zinc-blende CdS [F-43m] / Stillinger-Weber (force field) (remark: doubtful: it includes the strain energy of another functional's geometry) / E − EWZ: -0.16 meV/atom
beta-GaN / r²SCAN / E − EWZ: 8.54 meV/atom
AlN [P63/mmc] / SevenNet-0+D3(BJ) (machine-learned potential) / E − EWZ: 285.5 meV/atom
InN [P-6m2] / GFN1-xTB (tight binding) / E − EWZ: 387.7 meV/atom